Compound; Space group; Case; Theory; Remark; Bulk modulus [GPa]; measured
Ag; Fm-3m; -; SevenNet-0 (machine-learned potential); -; 91; bulk modulus = 100 GPa (fcc)
B2 nickel titanium; Pm3̄m; -; r2SCAN; -; 172; bulk modulus = 140 GPa (B2)
SnTiS₃Se; P3m1; -; PET-OMAD-S+D3(BJ) (machine-learned potential); -; 50; -
Cu2HgHfS4; I-42m; -; PBEsol; -; 79; -
Mn2PI; P-6m2; -; PET-OMat-S (machine-learned potential); not the ground state; 19; -
YSc₂N₃; Immm; -; PET-OMAD-S (machine-learned potential); -; 188; -
LiInTe₂ (lithium indium telluride); R3̄m; -; PBEsol; -; 35; -
AlW; Cmmm; -; PBEsol; -; 209; -
TiN (titanium mononitride); Fm3̄m; with the lattice vectors of ZrN; r2SCAN; -; 88; unstrained TiN (rock-salt, Fm-3m): bulk modulus = 318 GPa
Mg₂Li; P6̄m2; -; PET-OMat-S (machine-learned potential); -; 27; -
Mo2Al3; I4/mmm; -; PBE; -; 145; -
InGaAlN3; P3m1; -; PBE; -; 156; -
Pd; Fm-3m; -; PBE; -; 170; bulk modulus = 189 GPa (fcc)
Ga₃In₂As₂Sb₃; Cm; -; PET-OMat-S (machine-learned potential); -; 44; -
InGaAl2S6; R3; -; MACE-MPA-0 (machine-learned potential); -; 86; -
AuCa₆SiN₂; Fm3̄m; with the lattice vectors of Ca₆SiGeN₂; r2SCAN; -; 62; -
L12 AuAg₃; Pm3̄m; with the lattice vectors of Ag₃In; PET-OMAD-S (machine-learned potential); -; 88; -
Mg2Si; Fm-3m; -; BLYP+D3(BJ); -; 65; bulk modulus = 55 GPa
HfSn2SiO8; Cmmm; -; PBEsol; -; 219; -
Be₃HgS₃Se; P3m1; -; PBE; -; 72; -
rutile hafnia; P4₂/mnm; -; MACE-MPA-0 (machine-learned potential); -; 211; HfO2 (PbCl2 type, Pnma): bulk modulus = 340 GPa
EuGaO3; C2/m; -; PBEsol; -; 135; -
Pb₂LaRbO₆; P4/mmm; -; MACE-MPA-0 (machine-learned potential); -; 108; -
R8 tin; -; -; PBEsol; -; 36; Sn (I41/amd): bulk modulus = 58.2 GPa (cast)
Co₆TiSi₂Ge₄; P6̄m2; -; MACE-MPA-0 (machine-learned potential); -; 190; -
In3P2Sb; I-4m2; -; PBEsol; -; 57; -
InScO3; R32; -; PBEsol; -; 171; -
B₃NPAs; P3m1; -; PBE; -; 169; -
TiRuBa₂O₆; P4/mmm; -; PBEsol; -; 186; -
InScY₂N₄; I4̄m2; -; PET-MAD-S 1.6 (machine-learned potential); -; 174; -
ZrSi3C2Ge2; Pm; -; SevenNet-l3i5 (machine-learned potential); -; 116; -
Nb₂TlCsO₇; P4/mmm; -; MACE-MPA-0 (machine-learned potential); -; 52; -